Ca2TaMoO6 in No. 14 by r2SCAN+U shifted to the HSE06 gap → RI at 589 nm (11° from the c axis) 2.31, refractive index n at 24° from [100] (λ = 589 nm) 2.32, refractive index along the b axis at 589 nm 2.34
K3Sr2PuO6 in No. 12 by r2SCAN shifted to the HSE06 gap → RI (λ = 589 nm, ⊥ ab plane) 1.79, 589 nm refractive index along an indicatrix axis inclined at 18° to b 1.84, refractive index n at 18° from [100] (λ = 589 nm) 1.84